First-principles data

Q: What does TASK give for interstitial O near the interface of amorphous HfO2 on amorphous In2O3 (0.3 Å into the amorphous HfO2 from interface 2, bonded to 1 Hf + 2 O at charge +2, bonded to 3 Hf at charge -2) (remark: one site in one model; shallow levels aren't counted; includes a wider rearrangement of the stack; its depth differs with its charge)?
A: The stable charge state at the VBM of amorphous In2O3 is 0.00 e and the thermodynamically stable charge state for EF at the a-In2O3 CBM is -2 e.